DFT results

rev-vdW-DF2 gives MoAl5 (R-3c) a D(E) averaged from about 0.4 eV below to about 0.4 eV above E_F of 0.256 states/eV per atom. PBEsol predicts that a Zn-for-Cu substitution (site 1 of 2) in MnPtCu2 (I-4m2, tetragonal) (1 in every 16 substituted) has a D(E) averaged from about 0.4 eV below to about 0.4 eV above E_F of 0.450 states/eV per atom, a near-E_F spin polarization of 4.11 %, a net spin magnetic moment per cell of 0.145 Bohr magnetons and a highest spin moment of any atom of 3.586 Bohr magnetons. HSE06 gives a Pt-for-Ag substitution (site 1 of 3) in Ag5In3 (Cmmm, orthorhombic) (1 in every 20 substituted) a D(E) averaged from about 0.4 eV below to about 0.4 eV above E_F of 0.278 states/eV per atom. LDA predicts that Ag4SnSe5 (I4/m) has a D(E) averaged from about 0.4 eV below to about 0.4 eV above E_F of 0.450 states/eV per atom. HSE06 gives a Li-for-Au substitution in Sc5Co2Au (Fmmm, orthorhombic) (1 in every 4 substituted) a D(E) averaged from about 0.4 eV below to about 0.4 eV above E_F of 0.709 states/eV per atom. PBEsol gives ScGe3 (Cmcm) a D(E) averaged from about 0.4 eV below to about 0.4 eV above E_F of 0.345 states/eV per atom. rev-vdW-DF2 predicts that a S-for-P substitution in FePdP (P4/nmm, tetragonal) (1 in every 8 substituted) has a D(E) averaged from about 0.4 eV below to about 0.4 eV above E_F of 0.956 states/eV per atom. HSEsol gives an As-for-Si substitution (site 2 of 5) in Ge6Si5C (Pm, monoclinic) (1 in every 10 substituted) a D(E) averaged from about 0.4 eV below to about 0.4 eV above E_F of 0.117 states/eV per atom. mBEEF predicts that a neutral W-on-Ti antisite in WTi2VO8 (Cmmm) (24-atom cell) (remark: not the ground state) has a D(E) averaged from about 0.4 eV below to about 0.4 eV above E_F of 0.338 states/eV per atom, a near-E_F spin polarization of 58.35 %, a net spin magnetic moment per cell of 7.996 Bohr magnetons and a highest spin moment of any atom of 2.279 Bohr magnetons. PBEsol gives a neutral Al vacancy (14-fold site) in RhPt4Al5 (P4/m, tetragonal) (supercell size: 30 atoms) a D(E) averaged from about 0.4 eV below to about 0.4 eV above E_F of 0.440 states/eV per atom. r2SCAN predicts that an Al-for-Ga substitution (5-fold site) in SrIn4Ga3 (P4/mmm, tetragonal) (1 in every 12 substituted) has a D(E) averaged from about 0.4 eV below to about 0.4 eV above E_F of 0.313 states/eV per atom. BLYP gives SrCa2LaIr (P4/mmm, tetragonal) a D(E) averaged from about 0.4 eV below to about 0.4 eV above E_F of 0.702 states/eV per atom. PBEsol+SOC gives a Fe-for-Ru substitution in YbRu2Ge2 (I4/mmm, tetragonal) (1 in every 10 substituted) (remark: 4f moments left out) a D(E) averaged from about 0.4 eV below to about 0.4 eV above E_F of 0.630 states/eV per atom, a net spin magnetic moment per cell of 1.666 Bohr magnetons, a highest spin moment of any atom of 1.658 Bohr magnetons and a maximum on-site orbital magnetic moment (absolute value) of 0.049 Bohr magnetons. PBEsol predicts that a P-for-As substitution (site 7 of 8) in InAl3B4As8 (Cm, monoclinic) (1 in every 24 substituted) (remark: doubtful: it relaxed to a cell whose proportions differ from the given one's by over 8%) has a D(E) averaged from about 0.4 eV below to about 0.4 eV above E_F of 0.113 states/eV per atom. HSE06 predicts that a neutral Al-on-Fe antisite defect (site 2 of 2) in Fe6AlGe (P-6m2, hexagonal) (supercell size: 24 atoms) has a D(E) averaged from about 0.4 eV below to about 0.4 eV above E_F of 0.331 states/eV per atom, a near-E_F spin polarization of -25.96 %, a net spin magnetic moment per cell of 46.49 Bohr magnetons and a highest spin moment of any atom of 2.976 Bohr magnetons. HSE06 predicts that a neutral Ni-on-Al antisite defect in Hf4NiAl (P4/mcc, tetragonal) (supercell size: 24 atoms) has a D(E) averaged from about 0.4 eV below to about 0.4 eV above E_F of 0.921 states/eV per atom. PBEsol gives a Ni-for-Si substitution in A15 trimolybdenum silicide (Pm-3n, cubic) (1 in every 8 substituted) a D(E) averaged from about 0.4 eV below to about 0.4 eV above E_F of 0.490 states/eV per atom. r2SCAN predicts that a Mo-for-Ta substitution (site 1 of 3) in TiTa3Nb2C3 (P3m1, trigonal) (1 in every 12 substituted) has a D(E) averaged from about 0.4 eV below to about 0.4 eV above E_F of 0.436 states/eV per atom. AM05 predicts that Sr2Cu2Zn (C2/m) has a D(E) averaged from about 0.4 eV below to about 0.4 eV above E_F of 0.541 states/eV per atom. GFN1-xTB (tight binding) predicts that a neutral Ge vacancy (site 3 of 6) in SnGe6 (R-3m, rhombohedral) (supercell size: 42 atoms) has a D(E) averaged from about 0.4 eV below to about 0.4 eV above E_F of 0.240 states/eV per atom. vdW-DF2 gives a neutral Zr vacancy in ZrTiN (C2/m) (36-atom cell) a D(E) averaged from about 0.4 eV below to about 0.4 eV above E_F of 0.801 states/eV per atom. r2SCAN+SOC predicts that MgScAu (P-62m, hexagonal) has a D(E) averaged from about 0.4 eV below to about 0.4 eV above E_F of 0.738 states/eV per atom. PBEsol gives a Pb-for-Fe substitution in iron orthovanadate (FeVO4) (Pnc2, orthorhombic) (1 in every 4 substituted) (remark: not the ground state) a D(E) averaged from about 0.4 eV below to about 0.4 eV above E_F of 0.364 states/eV per atom, a near-E_F spin polarization of -73.83 %, a net spin magnetic moment per cell of 14.02 Bohr magnetons and a highest spin moment of any atom of 3.701 Bohr magnetons. r2SCAN gives a Zn-for-Cu substitution (next to 8 Cu and 4 Pt) in Pt2AuCu5 (I4/mmm, tetragonal) (1 in every 20 substituted) a D(E) averaged from about 0.4 eV below to about 0.4 eV above E_F of 0.364 states/eV per atom.